compound & space group & system & theory & mean radial displacement of the defect's first coordination shell (positive outward) [Å] & maximum host-atom displacement Δr$_{max}$ [Å] \\
\hline
triclinic LaCoN$_{3}$ & No. 2 & neutral Co vacancy (V$_{Co}$), 30-atom simulation cell & DFT (r2SCAN) & 0.102 & 0.699 \\
triclinic ordered CdS$_{0.5}$Se$_{0.125}$Te$_{0.375}$ & No. 1 & neutral S vacancy (V$_{S}$) (site 1 of 4), 32-atom simulation cell & DFT (PBEsol) & -0.163 & 0.881 \\
AuInN2Ti4 & No. 187 & V_N^0 defect, simulation box of 32 atoms & DFT (r2SCAN) & 0.058 & 0.073 \\
trigonal SiP & No. 164 & neutral P vacancy (V$_{P}$), 36-atom simulation cell & r2SCAN+D3(BJ) & -0.124 & 0.145 \\